First-principles data

compound & case & theory & remark & ⁶⁷Zn quadrupolar coupling constant C_Q [MHz] & η (EFG) \\
\hline
amorphous InGaZnO4 (a-InGaZnO4) & Zn atom (bonded to 4 O; 3.95 Å from the defect) at interstitial H (charge +1; as a hydroxyl; nearest metals Ga at 2.4 Å, Ga at 2.5 Å, In at 2.5 Å, In at 2.6 Å and Zn at 3.3 Å) & DFT (r2SCAN) & such values missed their lab check; a learned potential made the glass & -13.0 & 0.68 \\